Calculated properties

GGA-PBE gives rhombohedral ZnMgSe2 in #166 a mean atomic volume of 21 Å3/atom.
r²SCAN gives trigonal NbVTa2C2 in #156 a mean atomic volume of 13 Å3/atom.